Calculated properties

r²SCAN+rVV10 run on Ca3Ag3Zn8 (Immm), (031) surface finished: work function = 3.40 eV
r²SCAN+D4 run on silicon monoselenide (Pnma) finished: bulk modulus = 23 GPa